[PBEsol] α-cristobalite SiO2(101) with 4.9 single silanols per nm², band of the antisymmetric C-H stretch of CH3 bonded to N (the lower in wavenumber of 2 such; 5 modes per cell) at the reacting site before the step O-Hf(C5H5)(NMe2)2* → O-HfH(C5H5)(NMe2)* + MeN=CH2 (earlier: HfCp(NMe2)3 binds at O-H and loses NMe2 as HNMe2), 1.6 nm² cell (remark: not checked against measurements): per-cell infrared absorption intensity for light polarized normal to the surface = 29 km/mol
[rev-vdW-DF2] pristine Si(001)(2×1), band of the rock of CH3 bonded to Si (mixed with the twist of SiH2 bonded to C and Ge; the higher in wavenumber of 2 such; one mode per cell) at the reacting site after the step SiH3CH3(g) → SiH2CH3* + H* (at neighbouring atoms of two dimers in one row (bare Si and bare Ge)), simulation cell of 2.4 nm² (remark: not checked against measurements; the product may have lower forms): per-cell infrared absorption intensity for light polarized normal to the surface = 0.0 km/mol